## Pd3Cd3Al2 (space group Pmm2)
DFT (PBE) results
unit-cell edge length a: 4.433 Å
b-axis lattice constant: 5.927 Å
c lattice constant: 5.258 Å
crystal density: 8.541 g/cm3
average nearest-neighbor distance ⟨d_NN⟩: 2.788 Å